Sc₂Ni₂Zn [Immm] / SevenNet-l3i5 (machine-learned potential) (remark: without LO-TO splitting) / top zone-centre optical mode 274 cm^-1
Zr₆NbRh₅ [C2/m], Ti incorporated on the Zr sublattice (next to 2 Nb and 6 Rh), on 1 of 12 sublattice sites / optB88-vdW / density of states within about 0.4 eV of the Fermi energy 0.789 states/eV per atom
ScTeSe [Cmcm], (010) surface, 14.5 Å film / SOGGA (remark: doubtful: it includes the strain energy of another functional's geometry) / surface formation energy 0.6 J/m2
Ti₆Pb₂O [P-3m1], In incorporated on the Pb sublattice, on 1 of 6 sublattice sites / BLYP / density of states within about 0.4 eV of the Fermi energy 1.072 states/eV per atom
BeV₂O₆ [C2], neutral native vanadium interstitial, simulation box of 36 atoms / PBEsol / M_tot per cell 5 Bohr magnetons
SnHg₃Se₄ [I-42m], In incorporated on the Sn sublattice, on 1 of 4 sublattice sites / PET-MAD-S 1.6 (machine-learned potential) / substitution energy -1.2 eV
SrLa₂Ag [P4mm] / PBEsol / density of states within about 0.4 eV of the Fermi energy 1.169 states/eV per atom
FrCuCl₃ [C2/c], neutral Fr vacancy defect, simulation box of 30 atoms / r2SCAN+rVV10 / M_tot per cell 7 Bohr magnetons / largest single-site spin moment (m_max) 0.670 Bohr magnetons
K4CuAgSb2 [C2/m] / SevenNet-l3i5 (machine-learned potential) / formation energy -0.4 eV per atom
VMn₂Al₅ [I4/mmm] / SOGGA / density of states within about 0.4 eV of the Fermi energy 0.552 states/eV per atom / spin polarization near the Fermi level -25.82 % / largest single-site spin moment (m_max) 2.317 Bohr magnetons
Pu₂TaRh₉(0001) [P-3m1], film thickness 6.8 Å / mBEEF / density of states within about 0.2 eV of the Fermi energy 3.014 states/eV per atom
Zn₆TeS₅ [P31m] / LDA (remark: doubtful: it includes the strain energy of another functional's geometry) / formation energy -0.7 eV per atom